Calculated properties

[r2SCAN+rVV10] rhombohedral IrF3(01-12) (R-3c, No. 167), atoms: as cut: E_vac − E_VBM (semilocal DFT) = 8.00 eV, χ (semilocal DFT) = 6.27 eV
[r2SCAN+D3] beta-GaS(0001): E_vac − E_VBM (semilocal DFT) = 5.79 eV, χ (semilocal DFT) = 3.89 eV; vs experiment: GaS (P63/mmc): ionisation energy 6.5 eV
[r2SCAN+rVV10] orthorhombic YAlSe3(010) (Cmc2_1, No. 36): E_vac − E_VBM (semilocal DFT) = 6.64 eV, χ (semilocal DFT) = 4.41 eV
[r2SCAN+rVV10] trigonal MgZn2As2(11-20) (P-3m1, No. 164), atoms: as cut: E_vac − E_VBM (semilocal DFT) = 4.19 eV, χ (semilocal DFT) = 3.63 eV
[r2SCAN+rVV10] PbFCl-type LaSF(100), atoms: as cut: E_vac − E_VBM (semilocal DFT) = 4.19 eV, χ (semilocal DFT) = 2.37 eV
[r2SCAN+rVV10] Ca4ZnO5 (R-3m), (10-110) surface: E_vac − E_VBM (semilocal DFT) = 4.61 eV, χ (semilocal DFT) = 0.67 eV
[r2SCAN+rVV10] tetragonal AgIn3As2Te2(114) (P-4m2, No. 115): E_vac − E_VBM (semilocal DFT) = 4.89 eV, χ (semilocal DFT) = 4.72 eV
[r²SCAN] orthorhombic MgGa2SiN4(100) (Pmn2_1, No. 31) (remark: from the mean of two faces 1.0 eV apart): E_vac − E_VBM (semilocal DFT) = 6.17 eV, χ (semilocal DFT) = 2.58 eV
[r2SCAN+rVV10] monoclinic BiSb3S6(100) (P2_1/m, No. 11): E_vac − E_VBM (semilocal DFT) = 5.44 eV, χ (semilocal DFT) = 4.17 eV
[r2SCAN+rVV10] Mg5Se4S (R-3m), (10-110) surface: E_vac − E_VBM (semilocal DFT) = 5.22 eV, χ (semilocal DFT) = 2.71 eV
[r2SCAN+rVV10] trigonal K2TiTeO6(0001) (P-31c, No. 163), against: water: E_vac − E_VBM (semilocal DFT) = 3.76 eV, χ (semilocal DFT) = 0.98 eV
[r2SCAN+rVV10] monoclinic Ga4SnO8(010) (C2/m, No. 12): E_vac − E_VBM (semilocal DFT) = 7.25 eV, χ (semilocal DFT) = 4.32 eV